Simulation summary

WNbS₃Se (Pm), V_{W}⁰ defect, periodic cell with 36 atoms / r2SCAN+D3(BJ) / average outward displacement of the defect's nearest neighbors: 0.033 Å / displacement d_max of the most displaced host atom: 0.189 Å
SnRh₂Y (P6₃/mmc), V_{Y}⁰ defect, periodic cell with 32 atoms / DFT-r2SCAN / average outward displacement of the defect's nearest neighbors: -0.050 Å / displacement d_max of the most displaced host atom: 0.196 Å
Si₃Ge₂Sn (Pmm2), Si_{Sn}⁰ defect (site 1 of 2), periodic cell with 24 atoms / DFT-r2SCAN / average outward displacement of the defect's nearest neighbors: -0.167 Å / displacement d_max of the most displaced host atom: 0.170 Å
In₂STe₂ (Cm), V_{In}⁰ defect, periodic cell with 35 atoms / DFT-HSE06 (remark: doubtful: the cell, or its vacuum, may be too small for this result) / average outward displacement of the defect's nearest neighbors: 1.683 Å / displacement d_max of the most displaced host atom: 1.994 Å
La₅Si₂Sb (Fmmm), V_{La}⁰ defect (site 1 of 3), periodic cell with 32 atoms / DFT-r2SCAN (remark: doubtful: the cells may differ in a second way, such as a distortion that only some of them made, so their differences needn't come from the stated change) / average outward displacement of the defect's nearest neighbors: 0.004 Å / displacement d_max of the most displaced host atom: 0.407 Å
GaCu₃Hf₂ (Fmmm), V_{Hf}⁰ defect (next to 8 Cu, 4 Ga and 2 Hf), periodic cell with 36 atoms / DFT-r2SCAN / average outward displacement of the defect's nearest neighbors: -0.042 Å / displacement d_max of the most displaced host atom: 0.163 Å
Ba4Mg2RhCu (P-6m2), neutral Rh-on-Mg antisite (next to 3 Rh), 32-atom cell / DFT-r2SCAN / average outward displacement of the defect's nearest neighbors: -0.033 Å / displacement d_max of the most displaced host atom: 0.188 Å
Pd12AgSn3 (P4/mmm), neutral Pd vacancy (site 5 of 5), 32-atom cell / DFT-r2SCAN / average outward displacement of the defect's nearest neighbors: -0.044 Å / displacement d_max of the most displaced host atom: 0.129 Å
SnGeIn4Se8 (R3m), neutral In vacancy (4-fold site), 28-atom cell / DFT-r2SCAN / average outward displacement of the defect's nearest neighbors: -0.021 Å / displacement d_max of the most displaced host atom: 0.374 Å
Ga₂In₃Y₃N₈ (Pm), V_{Ga}⁰ defect (site 2 of 2), periodic cell with 32 atoms / DFT-r2SCAN / average outward displacement of the defect's nearest neighbors: 0.373 Å / displacement d_max of the most displaced host atom: 0.420 Å
Al₆Ga₂N₇P (P3m1), V_{Al}⁰ defect (site 5 of 6), periodic cell with 48 atoms / DFT-r2SCAN / average outward displacement of the defect's nearest neighbors: -0.134 Å / displacement d_max of the most displaced host atom: 2.133 Å
Ga₈Pt₆Si (R3̄), V_{Pt}⁰ defect, periodic cell with 30 atoms / DFT-r2SCAN / average outward displacement of the defect's nearest neighbors: -0.053 Å / displacement d_max of the most displaced host atom: 0.227 Å